Simulation summary

Within MACE-MPA-0 (machine-learned potential), Hf3Sn (Pm-3m) is found to have a heat of formation of -0.2 eV/atom.